oxygen monovacancy in a TiN(111)/Hf0.5Zr0.5O2 (orthorhombic)/TiN(111) trilayer containing 5.6 surplus O atoms per nm², 6.3×10¹³ defects/cm² in orthorhombic Hf0.5Zr0.5O2, on sites bonded to 2 Hf and 2 Zr, 4.1 Å from the electrode's outermost atomic layer at interface 1; LAK (remark: one site in one model; not checked against measurements); E_f at the electrode's E_F (O2 molecule reference): 5.87 eV; scavenging energy for moving this site's O to an interstitial site inside the electrode (negative = favourable): 7.34 eV; energy change on transferring O from this site to a pre-existing N vacancy in the gate metal (negative if favorable): 1.02 eV; E(O moved to nearer interface) − E(O at this site): 1.33 eV
substitutional Al on the Ti site in the TiN(001)/m-ZrO2(010)/TiN(001) MIM stack, O-rich by 5.5 per nm², site coordinated to 5 N and 1 O, 1.0 Å from the electrode's surface plane at interface 1, 9.2×10¹³ cm⁻²; PBEsol (remark: one site in one model; the defect moves or rebonds away from this site; not checked against measurements); ΔH_f at the electrode Fermi level vs. fcc Al and hcp Ti: 1.77 eV